compound	symmetry	system	measured	method	result
Mg2Cd3SeS4	Cm	-	-	optPBE-vdW	formation energy -1.04 eV/atom
ScRh3B2	P6/mmm	-	-	MS-PBEl	mean density of states in a window of roughly ±0.2 eV centred on EF 0.405 states/eV per atom
Sc4NiCu3	P4/mmm	-	-	PET-OMat-S (machine-learned potential)	bulk modulus B0 91 GPa
TiIr4Al3	I4/mmm	-	-	DFT (PBEsol)	formation energy -0.93 eV/atom
GeZr2S3Se3	P3m1	+0.75% biaxial strain in the (10-10) plane	-	DFT-LDA	elastic strain energy 0.651 meV atom⁻¹; mean biaxial stress (tension positive) 0.638 GPa
ScAgCr2O8	I-4m2	-	-	DFT (PBEsol)	elastic-constant Debye temperature TD 380.4 K
BaSr3Ag4In4	Pm	-	-	DFT (r2SCAN)	average distance from the Ag site to the atoms in its nearest-neighbour shell 2.934 Å
ZrGa2Al	I-4m2	-	-	SCAN	formation energy -0.58 eV/atom
ThCr2Si2-type LaCo2P2	I4/mmm	external pressure of 6 GPa	LaCo2P2 (tetragonal, I4/mmm) at ambient pressure: saturation moment per atom 0.156 μB (magnetic measurement)	r2SCAN+rVV10	magnetization M 0.26 μB/atom
zinc-blende SiGe	F-43m	-	-	WC	V/N 21.8 Å³/atom
Be2Mg2Se3S	Cm	-	-	DFT (r2SCAN)	static dielectric constant ε0 7.7
Mg4SSe3	Pm-3m	at 6 GPa	-	DFT (PBEsol)	lowest Γ-point phonon frequency excluding acoustic modes (imaginary reported as negative) 78.30 1/cm; orientation-averaged phonon thermal conductivity at 300 K 15.99 W/(m·K); directionally averaged lattice thermal conductivity at 300 K without isotope scattering 16.59 W/(m·K)
Na2AgScCl6	R-3	-	-	BEEF-vdW	bulk modulus B0 26 GPa
Mg2Zn3S2Se3	R3m	-	-	BEEF-vdW	V/N 23.7 Å³/atom
Au2Ga2P2SbAs	P2	-	-	DFT (PBEsol)	mean density of states in a window of roughly ±0.2 eV centred on EF 0.321 states/eV per atom; isotropic shear modulus μ (Hill approximation) 22.06 GPa; E_VRH 59.97 GPa; Poisson's ratio (Voigt–Reuss–Hill average) 0.359; polycrystalline longitudinal elastic wave velocity vl 3.704 km/s; vt (polycrystal) 1.737 km/s
TaMo2Mn	Immm	-	-	DFT (r2SCAN)	V/N 15.0 Å³/atom